* CsKO4Pt2 in Amm2: HSE06 calculated energy band gap 0.00 eV
* InSe, (001) slab, thickness of about 9 Å, with substitution of the outermost In by Ga: HSE06 calculated energy band gap 0.00 eV